{"compound": "Sc4Cu3Ag", "space_group": "P4/mmm", "system": "(101) surface, ending in Cu over Cu", "method": "DFT (r2SCAN)", "vacuum work function [eV]": 4.0}
{"compound": "Y₆AuS₅(001)", "space_group": "C2/m", "system": "terminated by 3 Y, with 3 S beneath", "method": "DFT (r2SCAN)", "vacuum work function [eV]": 3.9}
{"compound": "Ca₂ZnSi₃(010)", "space_group": "Fmmm", "system": "terminated by 1.5 Ca (out of 2 Ca), with ZnSi₃ beneath", "method": "DFT (r2SCAN)", "vacuum work function [eV]": 3.1}
{"compound": "D1a WNi₄(101)", "system": "Ni-terminated, with Ni and W beneath", "method": "DFT (r2SCAN)", "vacuum work function [eV]": 4.7}
{"compound": "Sr₂CoZnN(100)", "space_group": "P4/mmm", "system": "SrCoN-terminated, with SrZn beneath", "method": "DFT (r2SCAN)", "vacuum work function [eV]": 2.5}
{"compound": "TaW", "space_group": "C2/m", "system": "(001) surface, ending in half a plane of Ta over Ta and W", "method": "DFT (r2SCAN)", "vacuum work function [eV]": 3.9}
{"compound": "ThCr2Si2-type SrPd2Sb2", "space_group": "I4/mmm", "system": "(101) surface, ending in Pd over Sb", "method": "DFT (r2SCAN)", "vacuum work function [eV]": 4.8}
{"compound": "Gd₂Au₅Al₁₀Si₂(001)", "space_group": "I4/mmm", "system": "terminated by half a plane of Gd, with Si beneath", "method": "DFT (r2SCAN)", "vacuum work function [eV]": 3.2}
{"compound": "Ta₄Rh₅(100)", "space_group": "I4/mmm", "system": "Ta₂Rh-terminated, with 2 Rh beneath", "method": "DFT (r2SCAN)", "vacuum work function [eV]": 3.8}
{"compound": "BaPtAuAl₅(011)", "space_group": "Imm2", "system": "terminated by half a plane of Ba, with Al beneath", "method": "DFT (r2SCAN)", "vacuum work function [eV]": 2.6}
{"compound": "YTiRuSi₂(001)", "space_group": "I4̄m2", "system": "Y-terminated, with Si beneath", "method": "DFT (r2SCAN)", "vacuum work function [eV]": 2.8}
{"compound": "CaSn3", "space_group": "Pm-3m", "system": "(100) surface, ending in half a plane of Sn over CaSn", "method": "DFT (r2SCAN)", "vacuum work function [eV]": 4.3}
{"compound": "BaPd3Cu2", "space_group": "P6/mmm", "system": "(10-11) surface, ending in half a plane of Pd over Cu", "method": "DFT (r2SCAN)", "vacuum work function [eV]": 3.7}
{"compound": "Mn3Co", "space_group": "Immm", "system": "(001) surface, ending in 2 Mn over MnCo", "method": "DFT (r2SCAN)", "vacuum work function [eV]": 4.6}
{"compound": "Hf₂GaSb₃(100)", "space_group": "P4̄m2", "system": "HfSb₂-terminated, with HfGaSb beneath", "method": "DFT (r2SCAN)", "vacuum work function [eV]": 4.3}
{"compound": "Ag₂MnCr₂Se₆(010)", "space_group": "C2/m", "system": "CrSe₂-terminated, with Ag beneath", "method": "DFT (r2SCAN)", "vacuum work function [eV]": 5.2}
{"compound": "Mn₅Co₃(001)", "space_group": "Cmmm", "system": "Mn₂Co₂-terminated, with Mn₃Co beneath", "method": "DFT (r2SCAN)", "vacuum work function [eV]": 4.5}
{"compound": "TaCo₃(0001)", "space_group": "R3̄m", "system": "Ta-terminated, with 3 Co beneath", "method": "DFT (r2SCAN)", "vacuum work function [eV]": 5.0}
{"compound": "Ba₂RhO₄(101)", "space_group": "I4/mmm", "system": "terminated by half a plane of O, with Ba beneath", "method": "DFT (r2SCAN)", "vacuum work function [eV]": 3.0}
{"compound": "ZnWN2", "space_group": "P63mc", "system": "(10-10) surface, ending in ZnWN2 over ZnWN2", "method": "DFT (r2SCAN)", "vacuum work function [eV]": 4.7}
{"compound": "Ti₆Mn₅Pt(011)", "space_group": "Immm", "system": "Pt-terminated, with Ti beneath", "method": "DFT (r2SCAN)", "vacuum work function [eV]": 4.0}
{"compound": "YAuSn(0001)", "space_group": "P6₃mc", "system": "terminated by half a plane of Y, with Sn beneath", "method": "DFT (r2SCAN)", "vacuum work function [eV]": 2.8}
{"compound": "CeSn3", "space_group": "Pm-3m", "system": "(110) surface, ending in CeSn over 2 Sn", "method": "DFT (r2SCAN)", "vacuum work function [eV]": 3.3}
{"compound": "ScMgAu₂Zn₂(0001)", "space_group": "P3̄m1", "system": "terminated by half a plane of Mg, with AuZn beneath", "method": "DFT (r2SCAN)", "vacuum work function [eV]": 3.3}
{"compound": "Ti₃VC₄(010)", "space_group": "Cmmm", "system": "Ti₂C₂-terminated, with TiVC₂ beneath", "method": "DFT (r2SCAN)", "vacuum work function [eV]": 4.2}
{"compound": "Cu2InO4", "space_group": "I41/a", "system": "(211) surface, ending in Cu over O", "method": "DFT (r2SCAN)", "vacuum work function [eV]": 5.6}
{"compound": "Ba2TiIrO6", "space_group": "Fm-3m", "system": "(100) surface, ending in Ba2O2 over TiIrO4", "method": "DFT (r2SCAN)", "vacuum work function [eV]": 1.9}
{"compound": "fcc Cu(110)", "system": "Cu-terminated, with Cu beneath", "observed": "work function 4.48 eV (fcc, single crystal, (110) face, photoemission)", "method": "DFT (r2SCAN)", "vacuum work function [eV]": 4.5}
{"compound": "Tm₆FeSb₂(112̄0)", "space_group": "P6̄2m", "system": "Tm-terminated, with 2 Tm beneath", "method": "r²SCAN+rVV10", "vacuum work function [eV]": 3.2}
{"compound": "Nb₂RuPdSn₂(001)", "space_group": "I4̄2d", "system": "terminated by half a plane of RuPd, with Nb₂Sn₂ beneath", "method": "DFT (r2SCAN)", "vacuum work function [eV]": 3.9}
{"compound": "orthorhombic CrB(001)", "system": "CrB-terminated, with CrB beneath", "observed": "CrB (Cmcm): work function 3.03 eV (298 K)", "method": "DFT (r2SCAN)", "vacuum work function [eV]": 4.7}
{"compound": "Pd₂ZrSn(111)", "space_group": "Fm3̄m", "system": "Sn-terminated, with Pd beneath", "method": "DFT (r2SCAN)", "vacuum work function [eV]": 4.5}